Relaxed structures from a DFT study of Y on Zn's site in MgZn3Se4 (P-43m)

They can include metastable forms and reference structures, such as a clean host or a free molecule. Learned potentials proposed many of the starting structures, and made any amorphous part.

A periodic cell (Mg6Se24YZn17, charge -1), relaxed in HSE06 with forces of up to 0.17 eV/Å left:
48
Lattice="-5.7376 -5.7376 5.7376 -5.7376 5.7376 5.7376 -5.7376 0 -11.4751" pbc="T T T"
Se -7.333 1.197 -7.105
Mg -11.418 0.201 -5.783
Zn -8.628 -2.794 -5.73
Mg -5.749 -0.098 -5.653
Se -9.977 -4.312 -4.297
Se -9.945 1.558 -4.309
Se -7.252 -1.473 -4.173
Zn -2.9 -0.032 -2.857
Zn -8.631 0.137 -2.898
Zn -11.438 2.856 -2.946
Y -11.636 -2.692 -2.751
Zn -5.752 2.866 -2.843
Zn -13.823 -0.47 -2.379
Se -4.313 -1.465 -1.45
Se -10.044 4.272 -1.457
Se -7.203 -4.28 -1.406
Se -7.197 1.487 -1.425
Se -12.928 1.633 -1.44
Se -9.806 -1.336 -1.284
Zn -13.698 -2.213 -0.632
Mg -11.626 -0.041 -0.045
Mg -5.773 -0.016 0.023
Mg -0.053 0.005 0.002
Zn -8.672 2.852 0.001
Zn -8.526 -2.892 0.115
Se -10.089 1.444 1.44
Se -7.267 4.289 1.42
Se -10.042 -4.278 1.48
Se -4.304 1.457 1.476
Se -12.961 -1.453 1.596
Se -7.192 -1.449 1.555
Zn -5.711 -2.948 2.84
Zn -2.97 -0.14 2.83
Zn -5.836 2.875 2.824
Zn -14.354 0.002 2.947
Zn -8.672 0.02 2.871
Zn -11.491 2.84 2.897
Se -7.288 1.503 4.242
Se -4.48 4.267 4.247
Se -7.25 -4.281 4.258
Se -4.383 -1.478 4.307
Se -10.086 -1.428 4.272
Zn -8.725 -2.913 5.642
Mg -11.437 0.058 5.84
Zn -8.714 2.816 5.792
Se -7.324 -1.321 6.878
Se -7.242 4.254 7.169
Se -9.939 1.397 7.315

A periodic cell (Mg6Se24YZn17, charge -3), relaxed in HSE06 with forces of up to 0.17 eV/Å left:
48
Lattice="-5.7376 -5.7376 5.7376 -5.7376 5.7376 5.7376 -5.7376 0 -11.4751" pbc="T T T"
Mg -5.835 0.129 -11.237
Se -7.597 1.369 -6.946
Mg -5.623 0.127 -5.98
Zn -8.545 -2.712 -5.933
Zn -8.655 3.022 -5.56
Se -9.604 -4.354 -4.535
Se -7.078 -1.402 -4.379
Se -9.999 1.365 -4.282
Se -4.252 1.418 -4.228
Y -11.474 -3.206 -2.865
Zn -5.739 -2.837 -2.915
Zn -2.86 -0.058 -2.873
Zn -8.495 -0.011 -2.937
Zn -11.471 2.688 -2.878
Zn -9.416 -5.034 -2.048
Se -12.938 1.369 -1.467
Se -7.098 1.394 -1.48
Se -7.095 -4.244 -1.445
Se -4.228 -1.539 -1.446
Se -9.922 -1.329 -1.406
Se -10.018 3.991 -1.423
Zn -8.638 -2.941 -0.038
Mg -5.702 -0.085 0.018
Zn -8.601 2.678 -0.01
Mg -11.549 -0.063 0.097
Se -4.363 1.498 1.419
Se -7.233 4.202 1.432
Se -7.195 -1.525 1.459
Se -10.023 1.392 1.523
Se -12.994 -1.396 1.63
Zn -2.048 0.706 2.034
Zn -11.491 -2.861 2.792
Zn -5.707 -2.861 2.926
Zn -8.596 -0.087 2.854
Zn -5.719 2.899 2.897
Se -4.204 -1.396 4.09
Se -7.201 -4.318 4.215
Se -7.173 1.388 4.197
Se -10.003 -1.517 4.253
Se -4.384 4.337 4.363
Mg -5.648 -0.068 5.627
Zn -8.566 -2.931 5.746
Mg -11.497 -0.083 5.704
Zn -8.594 2.676 5.725
Se -7.276 -1.332 7.126
Se -7.186 3.991 7.145
Se -10.1 1.394 7.2
Zn -8.701 -0.009 8.658

A periodic cell (Mg6Se24YZn17, charge -2, net moment 1 μB), relaxed in HSE06:
48
Lattice="-5.7376 -5.7376 5.7376 -5.7376 5.7376 5.7376 -5.7376 0 -11.4751" pbc="T T T"
Se -7.43 1.13 -7.132
Zn -8.668 -2.76 -5.701
Mg -5.791 -0.065 -5.69
Se -9.998 -4.301 -4.295
Se -9.958 1.552 -4.314
Se -7.243 -1.456 -4.174
Zn -2.904 -0.047 -2.918
Zn -8.622 0.149 -2.895
Zn -11.444 2.848 -2.939
Y -11.671 -2.662 -2.67
Zn -13.621 -0.491 -2.306
Se -4.313 -1.475 -1.494
Se -7.186 -4.269 -1.393
Se -7.179 1.511 -1.439
Se -12.941 1.705 -1.397
Se -10.051 4.281 -1.444
Se -9.739 -1.307 -1.278
Zn -13.642 -2.273 -0.544
Mg -11.662 -0.108 -0.132
Mg -5.777 -0.03 -0.012
Zn -8.676 2.843 -0.006
Zn -8.51 -2.865 0.11
Se -10.047 -4.268 1.448
Se -10.102 1.415 1.405
Se -4.303 1.434 1.427
Se -7.243 4.261 1.401
Se -7.169 -1.447 1.557
Se -12.97 -1.386 1.655
Zn -5.706 -2.971 2.828
Zn -2.98 -0.192 2.783
Zn -8.663 0.031 2.845
Zn -5.765 2.882 2.824
Zn -11.487 -2.845 2.871
Zn -11.493 2.821 2.861
Zn -14.388 0.051 2.975
Se -7.244 -4.336 4.209
Se -10.057 -1.441 4.242
Se -7.257 1.503 4.205
Se -4.395 4.279 4.222
Se -4.41 -1.484 4.289
Zn -8.684 -2.942 5.602
Mg -5.723 0.156 5.724
Zn -8.699 2.806 5.739
Mg -5.75 5.72 5.709
Mg -11.416 0.035 5.812
Se -7.375 -1.357 6.859
Se -7.227 4.224 7.122
Se -9.938 1.415 7.268

A periodic cell (Mg6Se24YZn17, charge +1), relaxed in DD-RSH-CAM:
48
Lattice="-5.7376 -5.7376 5.7376 -5.7376 5.7376 5.7376 -5.7376 0 -11.4751" pbc="T T T"
Se -7.323 1.309 -7.073
Zn -8.543 -2.857 -5.791
Mg -5.713 -0.073 -5.668
Zn -8.676 2.881 -5.684
Se -9.902 -4.417 -4.393
Se -10.041 1.444 -4.253
Se -7.214 -1.492 -4.24
Y -11.482 -2.863 -2.859
Zn -2.87 -0.018 -2.871
Zn -8.53 0.075 -2.88
Zn -11.478 2.879 -2.868
Zn -5.725 -2.868 -2.83
Se -7.203 -4.283 -1.458
Se -12.915 1.444 -1.483
Se -10.016 4.271 -1.46
Se -4.281 -1.445 -1.449
Se -7.164 1.498 -1.449
Se -9.883 -1.333 -1.324
Mg -5.74 0.003 0.001
Zn -8.598 2.878 0.004
Zn -8.531 -2.899 0.077
Mg -11.479 0.072 0.069
Se -12.911 -1.491 1.432
Se -7.196 4.291 1.449
Se -10.006 -4.288 1.457
Se -7.178 -1.437 1.49
Se -10.001 1.502 1.487
Se -4.274 1.455 1.458
Zn -2.945 -0.083 2.835
Zn -5.751 2.87 2.831
Zn -11.451 -2.873 2.854
Zn -5.763 -2.875 2.88
Zn -14.273 -0.08 2.901
Zn -8.606 0.014 2.868
Se -10.036 -1.436 4.246
Se -4.265 4.249 4.241
Se -7.208 -4.29 4.277
Se -4.307 -1.494 4.305
Se -7.211 1.501 4.251
Zn -8.685 -2.902 5.656
Mg -11.476 0.003 5.737
Mg -5.736 0.069 5.67
Zn -8.615 2.878 5.73
Mg -5.764 5.67 5.672
Se -7.331 -1.339 7.062
Se -10.048 1.497 7.184
Se -7.198 4.271 7.197
Zn -8.683 0.073 8.613

A periodic cell (Mg6Se24YZn17, net moment 1 μB), relaxed in DD-RSH-CAM:
48
Lattice="-5.7376 -5.7376 5.7376 -5.7376 5.7376 5.7376 -5.7376 0 -11.4751" pbc="T T T"
Mg -5.739 -0.011 -11.446
Se -7.363 1.088 -7.071
Zn -8.288 3.143 -5.98
Mg -11.387 0.139 -5.769
Zn -8.595 -2.884 -5.723
Mg -5.709 -0.132 -5.634
Se -9.9 1.6 -4.374
Se -10.03 -4.28 -4.236
Se -7.227 -1.51 -4.204
Zn -2.895 -0.01 -2.874
Zn -8.557 0.146 -2.949
Zn -11.431 2.823 -2.907
Y -11.736 -2.704 -2.618
Se -4.298 -1.454 -1.457
Se -12.932 1.478 -1.473
Se -7.207 -4.27 -1.403
Se -7.157 1.481 -1.434
Se -10.028 4.238 -1.438
Se -9.807 -1.278 -1.343
Mg -11.551 -0.039 0.008
Mg -5.738 -0.002 0.017
Zn -8.617 2.841 0.01
Zn -8.543 -2.855 0.079
Se -10.033 -4.264 1.455
Se -7.182 -1.428 1.518
Se -10.058 1.455 1.454
Se -4.268 1.451 1.48
Se -7.224 4.28 1.45
Se -12.929 -1.4 1.6
Zn -2.978 -0.195 2.811
Zn -5.76 2.882 2.846
Zn -11.463 -2.857 2.898
Zn -5.794 -2.9 2.9
Zn -8.634 0.031 2.864
Zn -11.479 2.837 2.907
Zn -14.379 0.017 2.96
Se -7.204 1.48 4.245
Se -7.228 -4.317 4.298
Se -4.354 -1.533 4.329
Se -10.028 -1.431 4.276
Zn -8.667 -2.893 5.681
Zn -8.614 2.862 5.704
Mg -11.484 -0.006 5.759
Se -7.333 -1.264 6.996
Se -10.06 1.51 7.182
Se -7.193 4.222 7.172
Zn -8.671 0.076 8.618
Se -10.064 -1.42 9.974

A periodic cell (Mg6Se24YZn17, charge -1), relaxed in DD-RSH-CAM:
48
Lattice="-5.7376 -5.7376 5.7376 -5.7376 5.7376 5.7376 -5.7376 0 -11.4751" pbc="T T T"
Se -7.327 1.184 -7.094
Mg -11.416 0.211 -5.79
Zn -8.628 -2.785 -5.734
Mg -5.747 -0.104 -5.648
Se -9.978 -4.321 -4.309
Se -4.309 1.451 -4.259
Se -9.926 1.577 -4.348
Se -7.246 -1.468 -4.173
Zn -11.431 2.86 -2.96
Zn -2.9 -0.037 -2.855
Zn -8.628 0.152 -2.909
Zn -5.757 2.862 -2.839
Y -11.651 -2.68 -2.741
Zn -13.852 -0.451 -2.391
Se -7.189 -4.285 -1.394
Se -4.318 -1.469 -1.439
Se -7.19 1.475 -1.413
Se -12.92 1.641 -1.439
Se -10.05 4.273 -1.449
Se -9.801 -1.321 -1.281
Zn -13.75 -2.243 -0.598
Mg -11.635 -0.045 -0.056
Mg -5.77 -0.019 0.025
Mg -0.066 0.011 0.003
Zn -8.67 2.849 0.001
Zn -8.525 -2.895 0.116
Se -10.093 1.428 1.43
Se -7.261 4.293 1.41
Se -7.177 -1.451 1.548
Se -4.305 1.453 1.471
Se -12.957 -1.44 1.599
Zn -5.7 -2.959 2.842
Zn -2.969 -0.138 2.833
Zn -5.834 2.874 2.819
Zn -8.67 0.013 2.867
Zn -11.487 2.834 2.894
Zn -14.357 0.007 2.957
Se -7.285 1.5 4.238
Se -7.252 -4.283 4.258
Se -4.39 -1.467 4.311
Se -10.094 -1.422 4.278
Se -4.5 4.279 4.258
Zn -8.722 -2.906 5.643
Mg -11.43 0.056 5.844
Zn -8.708 2.807 5.795
Se -7.311 -1.309 6.868
Se -7.239 4.258 7.162
Se -9.921 1.369 7.326

A periodic cell (Mg6Se24YZn17, charge -3), relaxed in DD-RSH-CAM with forces of up to 0.11 eV/Å left:
48
Lattice="-5.7376 -5.7376 5.7376 -5.7376 5.7376 5.7376 -5.7376 0 -11.4751" pbc="T T T"
Mg -5.842 0.145 -11.227
Se -7.595 1.393 -6.929
Mg -5.616 0.144 -5.992
Zn -8.526 -2.689 -5.945
Zn -8.673 3.047 -5.546
Se -9.607 -4.332 -4.554
Se -7.061 -1.386 -4.385
Se -10.009 1.364 -4.292
Se -4.271 1.417 -4.219
Y -11.473 -3.232 -2.869
Zn -5.735 -2.841 -2.925
Zn -2.859 -0.052 -2.873
Zn -8.5 -0.007 -2.943
Zn -11.469 2.687 -2.878
Zn -9.373 -5.075 -2.093
Se -12.928 1.368 -1.46
Se -7.096 1.379 -1.477
Se -4.23 -1.534 -1.445
Se -9.935 -1.314 -1.401
Se -10.021 3.992 -1.415
Zn -8.661 -2.961 -0.054
Mg -5.705 -0.091 0.015
Zn -8.591 2.671 -0.008
Mg -11.554 -0.058 0.104
Se -7.21 -1.528 1.431
Se -4.381 1.489 1.421
Se -7.231 4.205 1.429
Se -10.019 1.38 1.516
Se -12.997 -1.377 1.646
Zn -2.092 0.662 2.078
Zn -11.493 -2.851 2.811
Zn -5.704 -2.851 2.907
Zn -8.596 -0.095 2.856
Zn -5.723 2.896 2.907
Se -4.202 -1.377 4.075
Se -7.183 -4.318 4.208
Se -7.176 1.377 4.204
Se -9.989 -1.522 4.283
Se -12.816 1.485 4.292
Se -4.399 4.352 4.37
Mg -5.643 -0.063 5.619
Mg -11.494 -0.089 5.706
Zn -8.605 2.67 5.724
Zn -8.543 -2.953 5.765
Se -7.261 -1.319 7.122
Se -7.183 3.991 7.137
Se -10.101 1.379 7.197
Zn -8.695 -0.007 8.663

A periodic cell (Mg6Se24YZn17, charge -2, net moment 1 μB), relaxed in DD-RSH-CAM:
48
Lattice="-5.7376 -5.7376 5.7376 -5.7376 5.7376 5.7376 -5.7376 0 -11.4751" pbc="T T T"
Se -7.418 1.131 -7.132
Mg -11.46 0.16 -5.751
Zn -8.673 -2.756 -5.698
Mg -5.794 -0.067 -5.693
Se -10.012 -4.3 -4.296
Se -9.947 1.566 -4.348
Se -7.235 -1.451 -4.176
Zn -11.437 2.854 -2.95
Zn -2.905 -0.05 -2.917
Zn -8.624 0.159 -2.906
Y -11.667 -2.657 -2.663
Zn -13.654 -0.47 -2.324
Se -4.319 -1.475 -1.483
Se -7.175 -4.278 -1.383
Se -7.172 1.502 -1.432
Se -12.932 1.711 -1.393
Se -10.057 4.285 -1.437
Se -9.738 -1.301 -1.282
Zn -13.676 -2.291 -0.526
Mg -11.668 -0.12 -0.144
Mg -5.777 -0.031 -0.01
Zn -8.677 2.839 -0.005
Zn -8.51 -2.865 0.11
Se -10.054 -4.278 1.44
Se -10.113 1.398 1.391
Se -4.307 1.428 1.423
Se -7.236 4.266 1.391
Se -7.156 -1.445 1.555
Se -12.967 -1.377 1.656
Zn -5.696 -2.981 2.831
Zn -2.979 -0.19 2.786
Zn -8.662 0.03 2.842
Zn -5.763 2.882 2.822
Zn -11.486 -2.848 2.871
Zn -11.491 2.814 2.86
Zn -14.395 0.058 2.977
Se -7.24 -4.341 4.214
Se -7.25 1.498 4.209
Se -4.411 4.29 4.232
Se -4.42 -1.475 4.297
Se -10.062 -1.433 4.25
Zn -8.681 -2.938 5.606
Zn -8.697 2.798 5.745
Mg -5.754 5.726 5.713
Mg -11.409 0.035 5.818
Se -7.357 -1.355 6.86
Se -7.221 4.231 7.113
Se -9.922 1.384 7.281
